Simulation summary

cubic Y6AlGaC2 in Fm-3m / HSE12+SOC / G_VRH: 75.43 GPa / aggregate Young's modulus Y (VRH): 175.2 GPa / stiffness matrix element C11: 196.4 GPa / stiffness matrix element C12: 31.20 GPa / stiffness matrix element C44: 71.00 GPa / maximum phonon frequency at Γ (simulation cell): 521.7 1/cm